Relaxed structures from a DFT study of Nb on Al's site in Ga7AlAs8 (F-43m)

They can include metastable forms and reference structures, such as a clean host or a free molecule. Learned potentials proposed many of the starting structures, and made any amorphous part.

A periodic cell (Al3As32Ga28Nb, charge +2), relaxed in r2SCAN with forces of up to 0.11 eV/Å left:
64
Lattice="0 11.3396 0 -11.3396 0 0 0 0 11.3396" pbc="T T T"
Al -0.006 5.672 0.006
Ga -2.823 8.512 -0.001
Al -5.665 11.329 0.005
As -7.093 1.411 1.4
As -1.414 1.415 1.413
As -9.925 4.243 1.401
As -4.247 4.252 1.395
As -7.084 7.09 1.394
As -1.425 7.096 1.424
As -9.923 9.924 1.412
As -4.24 9.912 1.423
Ga -8.508 0.005 2.819
Ga -11.331 2.829 2.819
Ga -5.617 2.785 2.778
Ga -2.804 5.627 2.804
Ga -8.548 5.72 2.777
Ga -5.708 8.531 2.802
Ga 0 8.512 2.823
Ga -2.824 11.335 2.823
As -9.931 1.405 4.242
As -4.247 1.4 4.246
As -7.114 4.222 4.168
As -1.395 4.252 4.247
As -9.936 7.088 4.245
As -7.083 9.941 4.245
As -1.424 9.912 4.239
As -4.3 7.035 4.301
Ga -2.778 2.786 5.615
Ga -8.547 8.556 5.613
Ga -5.668 0.004 5.667
Ga -8.534 2.802 5.683
Nb -5.728 5.608 5.726
Ga -11.332 5.668 5.668
Ga -2.802 8.532 5.708
Al -0.006 11.329 5.665
As -7.082 1.412 7.082
As -1.401 1.411 7.092
As -4.169 4.224 7.111
As -9.922 4.254 7.081
As -1.394 7.09 7.083
As -7.112 7.167 7.111
As -9.923 9.932 7.091
As -4.245 9.942 7.082
Ga -8.505 0.007 8.504
Ga -2.819 0.006 8.507
Ga -11.329 2.832 8.504
Ga -5.684 2.803 8.532
Ga -8.533 5.652 8.532
Ga -2.778 5.72 8.547
Ga -11.331 8.518 8.507
Ga -5.613 8.556 8.546
As -9.922 1.415 9.92
As -4.243 1.406 9.929
As -1.402 4.244 9.924
As -7.081 4.255 9.922
As -9.93 7.094 9.929
As -4.246 7.088 9.935
As -7.091 9.932 9.922
As -1.412 9.925 9.923
Ga -11.336 0.002 11.337
Ga -8.505 2.832 11.327
Ga -2.82 2.829 11.33
Ga -5.668 5.668 11.332
Ga -8.507 8.518 11.33

A periodic cell (Al3As32Ga28Nb, atomic moments summing to 1.4 μB), relaxed in r2SCAN with forces of up to 0.12 eV/Å left:
64
Lattice="0 11.3396 0 -11.3396 0 0 0 0 11.3396" pbc="T T T"
Al -0.003 5.672 0.002
Al -5.663 11.332 0.002
As -7.087 1.406 1.398
As -1.412 1.417 1.413
As -9.93 4.249 1.4
As -4.245 4.252 1.408
As -7.084 7.092 1.409
As -1.407 7.092 1.406
As -9.918 9.923 1.412
As -4.243 9.928 1.407
Ga -8.503 0.005 2.828
Ga -11.332 2.834 2.829
Ga -5.661 2.813 2.807
Ga -8.522 5.675 2.808
Ga -2.815 5.671 2.814
Ga -11.338 8.509 2.826
Ga -5.664 8.521 2.816
Ga -2.828 11.338 2.827
As -9.934 1.402 4.248
As -4.246 1.412 4.246
As -7.139 4.196 4.189
As -1.408 4.252 4.245
As -9.925 7.09 4.245
As -4.215 7.12 4.214
As -7.086 9.928 4.244
As -1.408 9.928 4.242
Ga -8.526 2.809 5.665
Ga -2.807 2.813 5.661
Nb -5.689 5.646 5.687
Ga -11.337 5.671 5.666
Ga -8.522 8.527 5.66
Ga -2.816 8.521 5.662
Ga -5.665 11.338 5.665
Al -0.003 11.332 5.661
As -7.085 1.411 7.084
As -1.399 1.405 7.086
As -4.19 4.197 7.137
As -9.923 4.25 7.084
As -7.139 7.144 7.138
As -1.409 7.093 7.084
As -9.93 9.936 7.086
As -4.243 9.928 7.085
Ga -8.502 0.002 8.501
Ga -2.83 0.005 8.502
Ga -11.334 2.835 8.502
Ga -5.666 2.809 8.524
Ga -8.526 5.669 8.525
Ga -2.808 5.675 8.52
Ga -11.331 8.506 8.502
Ga -5.661 8.527 8.521
As -9.92 1.415 9.918
As -4.25 1.403 9.934
As -1.402 4.249 9.93
As -7.085 4.25 9.922
As -9.933 7.087 9.934
As -4.245 7.09 9.924
As -7.087 9.935 9.928
As -1.412 9.923 9.917
Ga -11.336 0 11.335
Ga -8.503 2.834 11.332
Ga -2.83 2.833 11.333
Ga -5.666 5.671 11.336
Ga -8.502 8.506 11.332
Ga -2.827 8.509 11.337

A periodic cell (Al3As32Ga28Nb, charge -2), relaxed in r2SCAN with forces of up to 0.24 eV/Å left:
64
Lattice="0 11.3396 0 -11.3396 0 0 0 0 11.3396" pbc="T T T"
Ga -11.337 0.002 0.004
Al -5.659 0.021 0.006
Ga -8.497 2.843 0
Ga -2.832 2.849 0.009
Al -11.319 5.68 0.006
Ga -5.662 5.679 0.014
Ga -8.492 8.507 0.009
As -7.077 1.416 1.403
As -1.413 1.423 1.426
As -4.254 4.248 1.434
As -9.924 4.262 1.404
As -7.091 7.088 1.435
As -1.391 7.1 1.402
As -9.916 9.927 1.427
As -4.239 9.949 1.402
Ga -8.492 0.011 2.837
Ga -2.833 0.006 2.848
Ga -11.33 2.847 2.837
Ga -2.808 5.683 2.817
Ga -11.334 8.506 2.848
Ga -5.655 8.532 2.818
Ga -5.707 2.831 2.873
Ga -8.509 5.634 2.872
As -9.923 1.418 4.246
As -4.184 7.154 4.192
As -4.242 1.415 4.262
As -7.079 4.262 4.296
As -1.412 4.251 4.259
As -9.924 7.099 4.262
As -7.088 9.927 4.259
As -1.388 9.951 4.257
Al -11.324 0.016 5.673
Ga -8.506 2.834 5.659
Ga -2.836 2.83 5.704
Nb -5.632 5.707 5.655
Ga -0.002 5.68 5.679
Ga -8.509 8.504 5.705
Ga -2.81 8.53 5.666
Ga -5.66 11.338 5.679
As -7.085 1.412 7.096
As -1.39 1.412 7.089
As -9.928 4.256 7.096
As -4.246 4.255 7.098
As -7.084 7.093 7.098
As -1.416 7.095 7.104
As -4.245 9.924 7.103
As -9.928 9.95 7.088
Ga -8.5 0.004 8.517
Ga -2.833 0.013 8.502
Ga -11.335 2.84 8.517
Ga -5.65 2.835 8.506
Ga -2.831 5.634 8.53
Ga -8.504 5.689 8.507
Ga -11.327 8.508 8.502
Ga -5.707 8.51 8.53
As -9.916 1.423 9.932
As -4.242 1.424 9.934
As -7.079 4.259 9.929
As -9.916 7.097 9.934
As -4.248 7.093 9.926
As -1.416 9.925 9.921
As -1.38 4.261 9.955
As -7.079 9.96 9.956
Ga -2.836 8.503 11.338

A periodic cell (Al3As32Ga28Nb, charge -1, atomic moments summing to 2 μB), relaxed in r2SCAN with forces of up to 0.10 eV/Å left:
64
Lattice="0 11.3396 0 -11.3396 0 0 0 0 11.3396" pbc="T T T"
Ga -2.836 2.827 0
Ga -8.509 8.5 0
Al -5.66 11.335 -0.001
As -7.087 1.401 1.402
As -1.415 1.415 1.415
As -9.934 4.248 1.403
As -4.249 4.25 1.415
As -7.087 7.085 1.415
As -1.396 7.096 1.396
As -9.922 9.921 1.413
As -4.241 9.938 1.398
Ga -2.833 0.001 2.833
Ga -5.683 2.825 2.828
Ga -0.001 2.827 2.835
Ga -8.511 5.653 2.829
Ga -2.801 5.673 2.8
Ga -11.335 8.503 2.833
Ga -5.665 8.533 2.801
Ga -8.509 11.335 2.834
As -4.14 7.195 4.137
As -9.94 1.396 4.24
As -7.125 4.21 4.247
As -1.417 4.25 4.249
As -7.087 9.92 4.248
As -1.399 9.937 4.241
As -4.25 1.417 4.251
As -9.92 7.086 4.25
Nb -5.613 5.722 5.611
Ga -8.527 2.809 5.66
Ga -2.828 2.826 5.683
Ga -11.336 5.665 5.67
Ga -8.51 8.507 5.683
Ga -2.803 8.532 5.663
Ga -5.67 11.338 5.67
Al 0.001 11.335 5.659
As -7.087 1.419 7.087
As -1.402 1.4 7.086
As -9.916 4.248 7.088
As -4.249 4.211 7.124
As -7.124 7.087 7.124
As -1.417 7.086 7.086
As -9.934 9.933 7.087
As -4.248 9.919 7.087
Ga -5.661 2.808 8.527
Ga 0 2.836 8.5
Ga -8.527 5.676 8.526
Ga -2.829 5.652 8.509
Ga -5.683 8.507 8.509
Ga -0.001 8.5 8.508
Ga -8.5 11.337 8.5
Ga -2.835 11.336 8.508
As -9.918 1.418 9.917
As -4.241 1.395 9.941
As -7.089 4.248 9.915
As -1.404 4.249 9.934
As -9.941 7.096 9.94
As -4.249 7.086 9.919
As -7.087 9.932 9.934
As -1.414 9.921 9.92
Ga -11.336 0.001 11.335
Ga -8.501 2.835 11.337
Ga -5.67 5.665 11.334
Al 0.001 5.675 11.338
Ga -2.833 8.504 11.335

A periodic cell (Al3As32Ga28Nb, charge +1, atomic moments summing to 0.7 μB), relaxed in r2SCAN with forces of up to 0.13 eV/Å left:
64
Lattice="0 11.3396 0 -11.3396 0 0 0 0 11.3396" pbc="T T T"
Al -0.003 5.676 0.002
As -7.085 1.407 1.39
As -1.405 1.416 1.409
As -9.924 4.247 1.39
As -4.231 4.258 1.388
As -7.078 7.1 1.389
As -1.408 7.1 1.408
As -9.916 9.929 1.41
As -4.234 9.923 1.41
Ga -8.499 0.009 2.821
Ga -2.822 0.001 2.821
Ga -11.325 2.834 2.82
Ga -5.628 2.804 2.769
Ga -8.524 5.697 2.772
Ga -2.803 5.659 2.802
Ga -11.332 8.511 2.822
Ga -5.677 8.528 2.803
As -7.106 4.222 4.146
As -9.918 1.416 4.243
As -4.245 1.413 4.238
As -1.392 4.26 4.235
As -9.918 7.085 4.235
As -4.252 7.076 4.222
As -7.074 9.939 4.237
As -1.411 9.922 4.236
Ga -2.788 2.811 5.618
Ga -8.519 8.536 5.62
Ga -5.661 0.006 5.662
Ga -8.512 2.821 5.675
Nb -5.7 5.632 5.7
Ga -11.327 5.674 5.662
Ga -2.807 8.525 5.681
Al -11.333 11.335 5.66
As -7.077 1.416 7.082
As -1.401 1.415 7.08
As -4.185 4.204 7.13
As -9.918 4.258 7.081
As -7.13 7.139 7.135
As -1.397 7.093 7.078
As -9.913 9.927 7.08
As -4.24 9.935 7.076
Ga -8.498 0.003 8.497
Ga -2.821 0.008 8.498
Ga -11.328 2.834 8.496
Ga -5.67 2.803 8.533
Ga -8.534 5.663 8.537
Ga -2.788 5.69 8.521
Ga -11.326 8.514 8.499
Ga -5.636 8.538 8.521
As -9.916 1.416 9.911
As -4.24 1.402 9.931
As -1.394 4.248 9.922
As -7.08 4.254 9.921
As -9.933 7.093 9.933
As -4.237 7.09 9.918
As -7.082 9.934 9.919
As -1.407 9.928 9.913
Ga -11.331 0.003 11.33
Ga -8.5 2.833 11.323
Ga -2.815 2.83 11.325
Ga -5.66 5.674 11.326
Ga -8.504 8.518 11.325
Ga -2.82 8.514 11.332
Al -5.656 11.328 11.338

A periodic cell (Al7As64Ga56Nb, charge +2), relaxed in r2SCAN:
128
Lattice="-11.3396 0 11.3396 0 11.3396 11.3396 -11.3396 11.3396 0" pbc="T T T"
Ga -2.839 2.838 0.01
Ga -5.667 5.671 0.021
Ga -8.499 8.498 0.01
Ga -11.338 11.337 -0.001
As -1.413 1.417 1.413
As -4.25 4.255 1.426
As -7.083 7.088 1.426
As -9.919 9.924 1.416
Ga -2.838 0.013 2.838
Ga -5.676 2.839 2.836
Ga -0.01 2.838 2.84
Ga -11.325 8.499 2.839
Ga -8.498 11.33 2.84
As -12.749 9.929 4.235
As -7.084 9.912 4.25
As -9.928 12.75 4.242
As -4.252 1.428 4.252
As -7.082 4.257 4.253
As -1.426 4.255 4.25
As -9.909 7.086 4.252
As -4.253 7.085 4.254
Ga -5.669 0.024 5.669
Ga -2.835 2.839 5.676
Ga -11.313 5.668 5.668
Al -5.668 5.671 5.667
Ga -0.02 5.671 5.668
Ga -14.129 8.55 5.712
Ga -8.5 8.503 5.677
Al -11.34 11.339 5.679
Ga -5.667 11.316 5.666
Ga -8.546 14.132 5.712
As -7.087 1.428 7.087
As -9.91 4.251 7.087
As -4.253 4.257 7.082
As -12.734 7.086 7.083
As -7.082 7.085 7.082
As -1.426 7.087 7.084
As -15.592 9.942 7.086
As -9.921 9.925 7.084
As -4.25 9.912 7.084
As -7.084 12.736 7.083
As -12.753 12.758 7.083
As -9.938 15.595 7.086
Ga -8.5 0.013 8.5
Ga -11.328 2.838 8.499
Ga -8.5 5.679 8.501
Ga -11.328 8.518 8.514
Ga -5.677 8.503 8.5
Ga -0.01 8.498 8.499
Ga -8.514 11.329 8.514
Ga -2.839 11.33 8.498
Ga -14.162 11.352 8.512
Ga -5.714 14.131 8.546
Ga -16.998 14.178 8.499
Ga -11.349 14.167 8.512
Ga -14.175 17.001 8.499
Ga -8.545 16.972 8.545
Ga -14.127 5.715 8.55
Ga -16.97 8.553 8.55
As -9.924 1.417 9.923
As -12.748 4.238 9.929
As -7.087 4.251 9.91
As -15.594 7.089 9.94
As -9.921 7.09 9.921
As -4.253 7.086 9.909
As -18.44 9.935 9.934
As -12.753 9.927 9.923
As -7.083 9.924 9.922
As -1.416 9.924 9.919
As -15.589 12.759 9.921
As -9.921 12.759 9.921
As -4.241 12.751 9.927
As -12.754 15.596 9.921
As -7.085 15.596 9.938
As -9.932 18.437 9.931
Ga -8.499 2.838 11.327
Al -11.337 5.684 11.336
Ga -5.668 5.668 11.314
Ga -14.161 8.516 11.348
Ga -8.513 8.517 11.329
Ga -2.838 8.499 11.325
Al -16.994 11.344 11.338
Ga -11.335 11.342 11.335
Al -5.678 11.339 11.339
Ga -14.16 14.165 11.326
Ga -8.511 14.166 11.348
Al -11.341 17 11.341
As -9.931 4.238 12.746
As -7.083 7.085 12.735
As -4.234 9.93 12.748
As -18.437 12.749 12.748
As -15.59 15.592 12.736
As -12.752 7.088 12.752
As -15.59 9.926 12.752
As -9.923 9.926 12.753
As -12.752 12.755 12.751
As -7.083 12.758 12.753
As -9.92 15.595 12.753
As -12.75 18.441 12.75
Ga -8.551 5.713 14.127
Ga -5.712 8.551 14.127
Ga -16.962 14.129 14.127
Ga -14.13 16.966 14.13
Ga -14.174 5.681 14.174
Ga -16.996 8.504 14.173
Ga -11.348 8.516 14.162
Ga -14.16 11.328 14.159
Ga -8.511 11.352 14.162
Ga -11.325 14.164 14.159
Ga -8.5 17.001 14.174
As -9.94 7.088 15.593
As -12.752 9.926 15.59
As -7.086 9.942 15.593
As -15.59 12.735 15.589
As -9.92 12.758 15.589
As -18.444 15.571 15.567
As -12.734 15.593 15.589
As -15.568 18.449 15.568
Ga -14.173 8.503 16.997
Ga -8.551 8.553 16.97
Al -11.338 11.345 16.994
Ga -14.128 14.129 16.96
Ga -8.499 14.178 16.998
Nb -17.008 17.009 17.007
As -9.934 9.936 18.44
As -12.75 12.751 18.436
As -15.568 15.572 18.443
As -18.445 18.451 18.445

A periodic cell (Al7As64Ga56Nb, atomic moments summing to 1.4 μB), relaxed in r2SCAN:
128
Lattice="-11.3396 0 11.3396 0 11.3396 11.3396 -11.3396 11.3396 0" pbc="T T T"
Ga 0 -0.001 0.001
Ga -2.835 2.833 0.001
Ga -8.506 8.504 0.002
As -1.417 1.417 1.417
As -4.253 4.251 1.419
As -7.088 7.086 1.418
As -9.922 9.922 1.419
Ga -2.835 0.001 2.835
Ga -0.001 2.833 2.836
Ga -2.835 5.672 2.835
Ga -11.339 8.503 2.836
Ga -5.667 8.504 2.835
Ga -8.505 11.339 2.836
As -12.745 9.935 4.25
As -4.253 1.417 4.254
As -7.087 4.253 4.254
As -1.419 4.251 4.253
As -9.922 7.086 4.254
As -4.255 7.085 4.255
As -7.088 9.921 4.253
As -9.937 12.743 4.252
Ga -5.67 -0.002 5.671
Ga -11.34 5.668 5.67
Al -5.67 5.669 5.67
Ga -14.154 8.524 5.669
Ga -8.506 8.504 5.673
Ga -2.835 8.504 5.668
Al -11.341 11.338 5.677
Ga -5.671 11.338 5.671
Ga -14.175 14.174 5.673
Ga -8.524 14.154 5.669
Ga -11.34 17.007 5.671
As -7.088 1.416 7.088
As -9.922 4.251 7.089
As -4.254 4.253 7.087
As -12.756 7.086 7.088
As -7.086 7.085 7.085
As -1.418 7.086 7.088
As -15.592 9.923 7.09
As -9.923 9.922 7.089
As -4.253 9.921 7.088
As -12.756 12.756 7.088
As -7.089 12.754 7.089
As -9.924 15.589 7.09
Ga -8.506 0.001 8.506
Ga -11.34 2.833 8.505
Ga -14.155 5.667 8.526
Ga -8.505 5.672 8.505
Ga -17.014 8.525 8.527
Ga -11.338 8.503 8.505
Ga -5.673 8.504 8.506
Ga -0.002 8.504 8.506
Ga -14.174 11.341 8.506
Ga -8.505 11.336 8.505
Ga -2.836 11.339 8.505
Ga -17.007 14.173 8.506
Ga -11.343 14.173 8.506
Ga -5.668 14.154 8.524
Ga -14.175 17.006 8.506
Ga -8.526 17.011 8.527
As -9.924 1.417 9.924
As -12.744 4.249 9.936
As -7.088 4.251 9.923
As -15.594 7.087 9.925
As -9.923 7.088 9.923
As -4.254 7.086 9.923
As -18.431 9.936 9.937
As -12.758 9.921 9.923
As -7.089 9.922 9.923
As -1.419 9.922 9.923
As -4.252 12.743 9.936
As -15.592 12.756 9.924
As -9.922 12.756 9.923
As -12.757 15.591 9.924
As -7.089 15.59 9.924
As -9.938 18.429 9.938
Ga -8.505 2.833 11.34
Al -11.34 5.677 11.34
Ga -5.67 5.668 11.341
Ga -14.176 8.503 11.341
Ga -8.505 8.503 11.339
Ga -2.835 8.504 11.339
Al -17.003 11.339 11.341
Ga -11.339 11.338 11.34
Al -5.677 11.338 11.34
Ga -14.174 14.173 11.339
Ga -8.506 14.174 11.342
Al -11.341 17.002 11.341
Ga -5.671 17.008 11.34
As -9.937 4.249 12.744
As -4.249 9.935 12.745
As -18.429 12.743 12.745
As -12.745 18.429 12.745
As -12.757 7.088 12.757
As -7.088 7.087 12.756
As -15.591 9.922 12.758
As -9.923 9.921 12.758
As -12.757 12.755 12.757
As -7.088 12.756 12.756
As -15.592 15.59 12.757
As -9.924 15.591 12.758
Ga -8.526 5.666 14.155
Ga -11.342 8.503 14.176
Ga -5.668 8.525 14.154
Ga -14.175 11.337 14.175
Ga -8.506 11.341 14.175
Ga -17.013 14.154 14.157
Ga -11.338 14.174 14.175
Ga -5.673 14.174 14.175
Ga -14.155 17.01 14.155
Ga -8.506 17.006 14.175
As -18.472 15.548 15.549
As -15.548 18.472 15.548
As -9.925 7.087 15.594
As -12.758 9.922 15.591
As -7.09 9.923 15.592
As -15.593 12.754 15.593
As -9.924 12.756 15.592
As -12.756 15.59 15.592
Ga -8.528 8.525 17.014
Al -11.341 11.339 17.003
Ga -14.157 14.154 17.012
Ga -8.505 14.173 17.008
Nb -17.01 17.007 17.011
As -9.938 9.936 18.431
As -12.745 12.743 18.429
As -15.549 15.548 18.472
As -18.473 18.471 18.472

A periodic cell (Al7As64Ga56Nb, charge +1, atomic moments summing to 0.7 μB), relaxed in r2SCAN:
128
Lattice="-11.3396 0 11.3396 0 11.3396 11.3396 -11.3396 11.3396 0" pbc="T T T"
Ga -2.834 2.838 0.005
Ga -5.669 5.668 0.009
Ga -8.503 8.498 0.005
As -1.416 1.413 1.413
As -4.251 4.252 1.422
As -7.085 7.086 1.422
As -9.917 9.926 1.414
Ga -2.836 0.004 2.836
Ga -0.007 2.837 2.831
Ga -11.327 8.499 2.832
As -1.422 4.253 4.248
As -12.744 9.928 4.238
As -7.084 9.918 4.247
As -9.932 12.751 4.242
As -4.253 1.421 4.251
As -7.083 4.254 4.25
As -9.913 7.085 4.251
As -4.253 7.085 4.251
Ga -5.669 0.009 5.666
Ga -2.834 2.835 5.671
Ga -11.325 5.667 5.665
Al -5.668 5.669 5.665
Ga -0.009 5.669 5.666
Ga -14.14 8.532 5.687
Ga -8.5 8.505 5.671
Al -11.338 11.339 5.673
Ga -5.668 11.329 5.665
Ga -8.533 14.148 5.687
As -7.086 1.421 7.083
As -9.913 4.251 7.083
As -4.253 4.254 7.081
As -12.741 7.086 7.084
As -7.082 7.085 7.08
As -1.422 7.086 7.082
As -15.595 9.925 7.082
As -9.919 9.926 7.082
As -4.25 9.917 7.082
As -12.755 12.753 7.082
As -7.081 12.753 7.08
As -9.931 15.592 7.086
Ga -11.33 2.837 8.499
Ga -14.136 5.689 8.539
Ga -8.502 5.677 8.499
Ga -16.991 8.527 8.53
Ga -11.331 8.514 8.504
Ga -5.674 8.505 8.498
Ga -0.007 8.498 8.501
Ga -14.17 11.341 8.502
Ga -8.505 11.338 8.501
Ga -17.001 14.174 8.498
Ga -11.344 14.165 8.504
Ga -5.689 14.154 8.527
Ga -14.172 17.001 8.499
Ga -8.541 16.992 8.54
As -9.92 1.413 9.917
As -12.741 4.244 9.933
As -7.086 4.25 9.909
As -15.592 7.087 9.932
As -9.921 7.092 9.917
As -4.253 7.085 9.909
As -18.435 9.927 9.928
As -12.756 9.924 9.92
As -7.084 9.929 9.916
As -1.417 9.926 9.915
As -15.59 12.753 9.917
As -9.919 12.756 9.919
As -4.245 12.754 9.926
As -12.752 15.589 9.918
As -7.088 15.591 9.931
As -9.939 18.431 9.936
Ga -8.503 2.837 11.326
Al -11.338 5.682 11.333
Ga -5.668 5.667 11.321
Ga -14.17 8.512 11.343
Ga -8.505 8.515 11.326
Ga -2.833 8.498 11.324
Al -17.001 11.34 11.335
Ga -11.336 11.339 11.333
Al -5.673 11.338 11.336
Ga -14.166 14.165 11.325
Ga -8.507 14.166 11.345
Al -11.341 16.998 11.338
As -9.939 4.244 12.735
As -7.087 7.087 12.737
As -4.238 9.924 12.745
As -18.432 12.753 12.744
As -15.589 15.589 12.738
As -12.741 18.436 12.739
As -12.753 7.09 12.751
As -15.59 9.928 12.752
As -9.921 9.924 12.752
As -12.754 12.753 12.75
As -7.084 12.751 12.752
As -9.922 15.589 12.752
Ga -8.542 5.687 14.128
Ga -5.689 8.527 14.141
Ga -16.988 14.152 14.143
Ga -14.135 16.988 14.13
Ga -14.173 5.678 14.171
Ga -17 8.505 14.17
Ga -11.344 8.513 14.166
Ga -19.839 11.338 14.175
Ga -14.17 11.336 14.167
Ga -8.504 11.34 14.168
Ga -11.331 14.165 14.164
Ga -5.675 14.173 14.172
Ga -8.503 17.001 14.171
As -18.474 15.58 15.548
As -15.54 18.442 15.547
As -9.934 7.086 15.585
As -12.756 9.926 15.587
As -7.084 9.924 15.592
As -15.595 12.75 15.588
As -9.921 12.753 15.586
As -12.744 15.59 15.585
Ga -14.173 8.504 16.998
Ga -8.539 8.532 16.986
Al -11.34 11.341 16.995
Ga -14.144 14.146 16.981
Ga -8.501 14.173 16.998
Nb -17.007 17.012 17.006
As -9.937 9.93 18.431
As -12.746 12.752 18.429
As -15.541 15.579 18.459
As -18.474 18.441 18.46
Ga -14.177 11.338 19.836
Ga -8.501 11.341 19.836
Ga -11.337 11.338 22.674

A periodic cell (Al3As32Ga28Nb, charge +2), relaxed in HSE06 with forces of up to 0.14 eV/Å left:
64
Lattice="0 11.3396 0 -11.3396 0 0 0 0 11.3396" pbc="T T T"
Al -0.006 5.669 0.005
Al -5.667 11.331 0.005
As -7.089 1.416 1.403
As -1.41 1.415 1.41
As -9.919 4.246 1.403
As -4.247 4.253 1.394
As -7.084 7.089 1.394
As -1.423 7.093 1.422
As -9.921 9.925 1.409
As -4.242 9.913 1.422
Ga -8.508 0.007 2.819
Ga -11.329 2.829 2.82
Ga -5.616 2.794 2.786
Ga -2.805 5.624 2.805
Ga -8.542 5.719 2.786
Ga -11.338 8.512 2.822
Ga -5.712 8.531 2.804
Ga -2.823 11.337 2.823
As -9.928 1.407 4.245
As -4.249 1.4 4.247
As -7.102 4.233 4.192
As -1.394 4.252 4.246
As -9.935 7.088 4.247
As -7.084 9.941 4.246
As -1.422 9.913 4.24
As -4.306 7.03 4.306
Ga -2.787 2.794 5.614
Ga -8.541 8.549 5.615
Ga -5.668 0.003 5.668
Ga -8.535 2.801 5.692
Nb -5.726 5.608 5.723
Ga -11.332 5.668 5.668
Ga -2.804 8.531 5.711
Al -0.006 11.331 5.666
As -7.081 1.413 7.08
As -1.405 1.416 7.089
As -4.193 4.235 7.099
As -9.923 4.255 7.082
As -7.099 7.141 7.099
As -1.395 7.09 7.084
As -9.92 9.932 7.088
As -4.246 9.94 7.084
Ga -8.503 0.008 8.503
Ga -2.82 0.007 8.507
Ga -11.327 2.832 8.503
Ga -5.693 2.802 8.533
Ga -8.534 5.644 8.534
Ga -2.787 5.72 8.541
Ga -11.328 8.516 8.507
Ga -5.616 8.549 8.541
As -9.919 1.415 9.919
As -4.246 1.408 9.928
As -1.404 4.246 9.919
As -7.082 4.255 9.922
As -9.928 7.089 9.928
As -4.248 7.088 9.934
As -7.089 9.932 9.92
As -1.41 9.925 9.919
Ga -11.335 0.001 11.334
Ga -8.504 2.832 11.326
Ga -2.82 2.829 11.328
Ga -5.669 5.668 11.331
Ga -8.507 8.516 11.328
Ga -2.823 8.513 11.337

A periodic cell (Al3As32Ga28Nb, charge +1, net moment 1 μB), relaxed in HSE06 with forces of up to 0.12 eV/Å left:
64
Lattice="0 11.3396 0 -11.3396 0 0 0 0 11.3396" pbc="T T T"
As -7.082 1.412 1.39
As -1.404 1.421 1.41
As -9.92 4.249 1.39
As -4.235 4.255 1.393
As -7.076 7.097 1.393
As -1.408 7.095 1.407
As -9.911 9.93 1.409
As -4.236 9.923 1.405
Ga -8.494 0.009 2.824
Ga -11.323 2.838 2.823
Ga -5.63 2.806 2.782
Ga -8.526 5.701 2.782
Ga -2.81 5.66 2.806
Ga -11.33 8.511 2.82
Ga -5.673 8.524 2.805
Ga -2.821 11.338 2.821
As -9.917 1.414 4.245
As -4.242 1.411 4.239
As -7.094 4.239 4.16
As -1.4 4.259 4.238
As -9.919 7.09 4.24
As -4.267 7.064 4.231
As -7.072 9.931 4.239
As -1.41 9.919 4.238
Ga -2.799 2.814 5.626
Ga -8.516 8.532 5.628
Ga -5.661 0.005 5.659
Ga -8.509 2.824 5.671
Nb -5.702 5.629 5.704
Ga -11.327 5.672 5.659
Ga -2.815 8.518 5.675
Al -11.336 11.335 5.662
As -7.072 1.422 7.075
As -1.402 1.419 7.08
As -4.201 4.22 7.127
As -9.91 4.261 7.076
As -7.114 7.126 7.128
As -1.401 7.089 7.072
As -9.914 9.929 7.08
As -4.244 9.931 7.072
Ga -8.493 0.007 8.491
Ga -2.825 0.005 8.494
Ga -11.322 2.836 8.492
Ga -5.669 2.804 8.533
Ga -8.531 5.664 8.535
Ga -2.794 5.696 8.523
Ga -11.328 8.508 8.494
Ga -5.637 8.536 8.521
As -9.916 1.413 9.908
As -4.241 1.401 9.93
As -1.395 4.249 9.916
As -7.077 4.256 9.917
As -9.933 7.092 9.932
As -4.24 7.093 9.921
As -7.082 9.935 9.917
As -1.404 9.929 9.907
Ga -11.331 0.003 11.331
Ga -8.499 2.832 11.317
Ga -2.818 2.832 11.323
Ga -5.659 5.673 11.327
Al -0.003 5.673 11.338
Ga -8.501 8.514 11.325
Ga -2.817 8.514 11.329
Al -5.659 11.329 11.337

A periodic cell (Al3As32Ga28Nb, net moment 2 μB), relaxed in HSE06:
64
Lattice="0 11.3396 0 -11.3396 0 0 0 0 11.3396" pbc="T T T"
Al -0.006 5.671 0.005
Al -5.665 11.33 0.004
As -7.087 1.406 1.399
As -1.414 1.419 1.413
As -9.929 4.248 1.397
As -4.245 4.255 1.415
As -7.081 7.09 1.413
As -1.407 7.096 1.406
As -9.918 9.922 1.414
As -4.24 9.93 1.406
Ga -8.499 0 2.832
Ga -2.832 0.003 2.831
Ga -11.335 2.837 2.832
Ga -5.666 2.818 2.81
Ga -8.519 5.67 2.809
Ga -2.818 5.682 2.818
Ga -11.332 8.503 2.832
Ga -5.655 8.517 2.816
As -9.94 1.395 4.246
As -4.251 1.419 4.25
As -7.133 4.204 4.2
As -1.415 4.255 4.244
As -4.223 7.114 4.224
As -7.079 9.92 4.245
As -1.406 9.93 4.24
As -9.916 7.085 4.25
Ga -5.667 0 5.666
Ga -8.529 2.808 5.656
Ga -2.811 2.817 5.664
Nb -5.689 5.646 5.686
Ga -11.337 5.669 5.665
Ga -8.518 8.525 5.664
Ga -2.816 8.518 5.656
Al -0.005 11.33 5.665
As -7.081 1.424 7.082
As -1.4 1.406 7.086
As -4.2 4.205 7.13
As -9.913 4.255 7.081
As -7.13 7.136 7.129
As -1.413 7.088 7.08
As -9.929 9.936 7.087
As -4.247 9.921 7.078
Ga -8.498 0.008 8.497
Ga -2.833 -0.001 8.498
Ga -11.328 2.837 8.496
Ga -5.656 2.809 8.528
Ga -8.527 5.68 8.526
Ga -2.811 5.67 8.518
Ga -11.336 8.504 8.499
Ga -5.665 8.525 8.517
As -9.918 1.418 9.918
As -4.246 1.395 9.939
As -1.398 4.248 9.928
As -7.082 4.255 9.912
As -9.94 7.089 9.939
As -4.252 7.085 9.916
As -7.088 9.937 9.928
As -1.414 9.922 9.918
Ga -11.336 0 11.336
Ga -8.497 2.838 11.328
Ga -2.833 2.837 11.334
Ga -5.666 5.668 11.337
Ga -8.5 8.503 11.335
Ga -2.833 8.503 11.332
